DFT-r2SCAN run on neodymium-doped zinc blende AlN, 4.17 at.% on the cation sublattice, relaxed lattice parameters and positions (zero stress), one Al₄₆Nd₂N₄₈ SQS, no configurational averaging (remark: not checked against measurements) finished: energy above the wurtzite phase = 53.9 meV per formula unit
DFT-PBEsol run on H–Si(100)(2×1) with one Si–H bond per dimer atom, band of the bend of CH bonded to two C and Hf (the 5th highest in wavenumber of 6 such; 6 modes per cell) at the reacting site after the step Si-H* + Hf(MeCp)2Me(OMe) → Si-Hf(MeCp)2(OMe)* + CH4, 1.2 nm² supercell (remark: the product may have lower forms) finished: intensity-weighted centroid of the harmonic frequencies = 797 cm⁻¹
DD-RSH-CAM run on cubic GaAl₃P₄ (space group P4̄3m, No. 215), Ta_Ga, atomically ordered alloy finished: maximum stable charge state = 2 e, lower limit of the stable charge states = 0.00 e
ωB97M-V/C-PCM//B3LYP-D4 run on aqueous cleavage of the Hf-O bond of Hf(OH)3-OTi(OH)3 (a cluster model of doped or mixed HfO2) by F⁻, pathway with the entering group first bound to the metal, at 1 M etchant with 3 more explicit waters (remark: this method missed its lab check; includes the metal's uptake of water; the metal may hold too few waters; forms with a further bridge, which can be much lower, were left out) finished: ΔG of TS1 for Hf-F bond formation at 25 °C with respect to the separate reactants = -53.7 kJ mol⁻¹, ΔG of the intermediate vs. separated reactants (bond intact, new ligand other than H2O on the metal, 25 °C) = -123.6 kJ mol⁻¹, ΔG of TS2 vs. separated reactants (Hf–O cleavage, 25 °C) = -57.6 kJ mol⁻¹
r2SCAN+rVV10 run on α-cristobalite SiO₂(101) with a single-silanol surface concentration of 4.9 × 10¹⁴ cm⁻², reaction O-WF5* + iPrOH → O-WF4(OiPr)* + HF (co-reactant's ligand exchange; following O-H* + WF6 → O-WF5* + HF; the grafted W is bonded to one O of the surface), 1.63 nm² surface cell (remark: not checked against measurements) finished: pre-reaction adsorption energy (negative = energetically favorable) = -0.95 eV, reaction energy from separated reactants to separated products = -0.33 eV, ΔE from infinitely separated reactants to infinitely separated products for the best of the sites tested = -0.45 eV, reaction energy ΔE_r before product desorption, referenced to the separated reactants = -0.64 eV, energy of desorption of the volatile reaction product = 0.31 eV
optB88-vdW on rev-vdW-DF2 geometries run on hydroxylated rutile SnO2(110), with 4.7 terminal OH and 4.7 bridging OH per nm², ordered monolayer of the silanetriol C6H8O3Si (O-H* + R-Si(OH)3 → O-Si(OH)2R* + H2O, R = phenyl), 3.11 molecules per nm², 2 per cell (remark: this kind of calculation missed its lab check; sensitive to the slab's thickness; such changes were mostly too negative; the silanes aren't cross-linked; includes a rearrangement of the surface) finished: coating-induced vacuum level shift without band bending = 0.33 eV
DFT-r2SCAN run on cubic NaCl (space group Fm3̄m, No. 225), under (111)[112̄] shear, all other stress components relaxed (remark: past the first instability in r2SCAN) finished: shear component of the Cauchy stress at an imposed shear strain of 28% = 4.63 GPa, shear component of the Cauchy stress at an imposed shear strain of 31.5% = 4.88 GPa, shear component of the Cauchy stress at an imposed shear strain of 35% = 5.06 GPa, shear component of the Cauchy stress at an imposed shear strain of 38.5% = 5.18 GPa, shear component of the Cauchy stress at an imposed shear strain of 42% = 5.21 GPa, shear component of the Cauchy stress at an imposed shear strain of 45.5% = 5.15 GPa
rev-vdW-DF2//r2SCAN+rVV10 run on GaMe3 adsorbed on fluorinated MgO(111), with 13.1 bridging F per nm², molecular adsorption, coverage 1.09 nm⁻² (remark: not checked against measurements) finished: E_ad (negative values indicate attraction to the surface) = -0.33 eV
DFT-HSE06 run on corundum (Al₂O₃), N_O–Y_Al pair, charge 0, spin 1/2, about C1 symmetry, nucleus: Al with 5 O at 1.83 to 1.99 Å and 1 N at 1.92 Å, 1.92 Å from the atom with the most spin (remark: the isotropic part lacks core polarization) finished: ²⁷Al isotropic hyperfine coupling constant = -25.9 MHz, axial part b of the aluminum-27 hyperfine interaction (A∥ = A_iso + 2b) = 1.36 MHz
CCSD(T)//ωB97X-D3(BJ) run on electron-induced dipolar dissociation of gaseous MoCl₄(OH) into MoCl₄⁺ and OH⁻ (remark: not checked against measurements; some of this molecule's thresholds have a large triples correction) finished: minimum energy thermochemically required for the reaction at 0 K = 9.59 eV
r2SCAN+rVV10 run on a free-standing (001) film of 6 cation layers cut from β (C2/m) Ga2O3, indexed on a 12.2 × 3.0 × 5.8 Å cell, at -2% biaxial strain, bare (remark: not checked against measurements) finished: effective coordination number (ECoN) of cation layer 2, counted from the surface (average of the two surfaces) = 4.9
PBE0-D3(BJ) run on gas-phase reaction AlH2(iPr-amd) → AlH(CH3CH(CH3)NC(CH2)NCH(CH3)CH3) + H2, iPr-amd: N,N'-diisopropylacetamidinate (remark: the same calculation in ωB97M-V missed its lab check on main-group barriers) finished: activation entropy at 298 K and 1 bar (one step) = -30 J/(mol K)